hybrid DFT (HSE06) run on La3RuBr3 (space group I4132) finished: calculated band gap = 0.00 eV
DFT (r2SCAN) run on Mg₇Zn₂Ga₂ (space group C2/m) finished: EFG tensor eigenvalue Vzz for Zn = -1.04 ×10²¹ V/m², asymmetry parameter η of the Zn EFG tensor = 0.92, magnitude of the Zn quadrupole coupling constant = 3.08 MHz, highest nuclear quadrupole resonance frequency of zinc = 0.824 MHz, EFG tensor eigenvalue Vzz for Ga = 4.43 ×10²¹ V/m², asymmetry parameter η of the Ga EFG tensor = 0.41
hybrid DFT (HSE06) run on Tl₃Nd₂NpS₆ (space group C2/m) (remark: 4f levels left out) finished: calculated band gap = 2.32 eV
r2SCAN+rVV10 run on Sr₂C₂At (space group C2/c) finished: unscreened plasma frequency = 2.21 eV, root mean square (RMS) electron velocity on the Fermi surface = 3.08 ×10⁵ m/s, ρλ = 33.4 ×10⁻¹⁶ Ω m², ħω_p,min = 1.44 eV, maximum plasma frequency = 2.61 eV, resistivity–mean free path product along the best axis = 25.9 ×10⁻¹⁶ Ω m²
DFT (r2SCAN) run on La₂WO₄(TeO₃)₂ (space group C2/c) finished: average net Bader charge per La atom = 2.27 e, average net Bader charge per W atom = 3.05 e, average net Bader charge per Te atom = 2.37 e, average net Bader charge per O atom = -1.23 e
DFT (r2SCAN) run on AuSbO₄ (space group C2/c) finished: mh* along b = 5.6 m_0, mh* at 21° from [101] = 7.7 m_0, mh* at 5° from [10−1] = 11 m_0
DFT (r2SCAN) run on AgZnF5 (space group C2/c) finished: hole effective mass at 3° from the c axis = 1.0 m_0, mh* along b = 1.7 m_0, mh at 3° to the (100) plane normal = 7.9 m_0
r2SCAN shifted to the HSE06 gap run on AgB₃O₅ (space group Pna2₁) finished: direct optical absorption onset E_onset at 1 μm⁻¹ = 4.34 eV, calculated absorption edge offset above Eg = 0.33 eV, direct optical absorption onset E_onset at 10 μm⁻¹ = 5.94 eV, optical absorption coefficient for vertical transitions at a wavelength of 589 nm = 0.00 per μm, photovoltaic efficiency limit of a 0.5 μm film from direct optical transitions = 0.0 %
DFT (r2SCAN) run on Mn2Pd6Ag (space group C2/m) finished: unscreened plasma frequency = 3.93 eV, root mean square (RMS) electron velocity on the Fermi surface = 4.97 ×10⁵ m/s, ρλ = 17.9 ×10⁻¹⁶ Ω m², ħω_p,min = 3.42 eV, maximum plasma frequency = 4.55 eV, resistivity–mean free path product along the best axis = 14.4 ×10⁻¹⁶ Ω m²
DFT (r2SCAN) run on Ti3Si (space group Pmmn) finished: ε2^inter(3 eV) = 17, ε2^inter(5 eV) = 8.0
r2SCAN+rVV10 run on LiTlPuCl₅ (space group C2/c) finished: electron effective mass along the c axis = 8.8 m_0
r2SCAN+SOC run on BaTeF₆ (space group C2/m) finished: hole-band spin splitting = 0.00 meV, valence-band spin-splitting coefficient α = 0.00 eV Å, ΔSO (conduction band) = 0.78 eV, energy separation of the spin-split conduction bands = 0.00 meV, CB spin-splitting coefficient α = 0.00 eV Å
DFT (r2SCAN) run on Cu₄CoS₄ (space group I-42m) finished: average net Bader charge per Cu atom = 0.59 e, average net Bader charge per Co atom = 0.79 e, average net Bader charge per S atom = -0.79 e
DFT (r2SCAN) run on Pt₂AuZn₇ (space group P3m1) finished: average QTAIM atomic volume of Pt = 23.1 Å3, average QTAIM atomic volume of Au = 22.7 Å3, average QTAIM atomic volume of Zn = 13.4 Å3
DFT (r2SCAN) run on Ca₂TiPt₄Ga₃ (space group P-4m2) finished: N_3d(EF) of Ca in states/(eV·Ca atom) = 0.30, N_3d(EF) of Ti in states/(eV·Ti atom) = 1.34, N_5d(EF) of Pt in states/(eV·Pt atom) = 0.19, N_4s(EF) of Ga in states/(eV·Ga atom) = 0.052, N_4p(EF) of Ga in states/(eV·Ga atom) = 0.41
hybrid DFT (HSE06) run on AgAu3S2 (space group R-3m) finished: calculated minimum direct band gap = 2.37 eV, calculated band-gap energy (incl. SOC) = 1.98 eV, calculated lowest direct bandgap including spin-orbit interaction = 1.98 eV